Computed values

compound, symmetry, case, method, remark, result
Y6Bi5S, "C2/m, monoclinic", -, PET-MAD-S 1.6 (machine-learned potential), -, bulk modulus 53 GPa
Rb2Pb3Te5, C2/m, on the lattice of Rb2Ge3Te5, r2SCAN, -, calculated band gap 0.19 eV
In2CdTe2, "P21/m, monoclinic", -, PBEsol, -, volume 29.9 Å³ per atom
AuIn2, "Fm-3m, cubic", +0.75% uniaxial strain along [111], HSE06, -, density of states within about 0.2 eV of the Fermi level 0.304 states/eV per atom; mean Fermi velocity 13.82 10⁵ m/s
RuFeCoGa, "P-42m, tetragonal", -, PBEsol, -, density of states within about 0.4 eV of the Fermi level 0.695 states/eV per atom; spin polarisation near the Fermi level 21.63 %; shear modulus (Hill average) 97.88 GPa; Young's modulus (Hill average) 256.6 GPa; highest zone-centre vibration of the computed cell 303.4 cm⁻¹; largest spin moment on one atom 2.776 μB
RuNi2Cu5, "C2/m, monoclinic", -, SCAN, doubtful: it includes the strain energy of another functional's geometry, energy of formation 0.15 eV per atom
Li2CoInF7, "Ima2, orthorhombic", -, PBE+U, -, volume 13.5 Å³ per atom
Zr2CoNiSi2, "R-3m, rhombohedral", -, PET-OMat-S (machine-learned potential), -, elastic constant C44 45.02 GPa; Poisson's ratio (Hill average) 0.369; longitudinal speed of sound in a polycrystal 5.514 km/s; transverse speed of sound in a polycrystal 2.513 km/s; elastic Debye temperature 329.1 K